Calculated properties

Compound; System; Theory; Wiberg bond order from Pb to the ligand's phosphoryl O; min. Pb–O(aqua) Wiberg bond order (WBO); max Wiberg BO for Pb–aqua bonds
aqueous [Pb(HPO4)(H2O)3]; "distorted pyramidal, with the ion at the apex, singlet, ligand bound by 1 phosphoryl O, protonated at phosphoryl O; ligand, in any protonation state: phosphate"; ωB97M-V/SMD//B3LYP-D4 with no outer waters; 0.43; 0.20; 0.26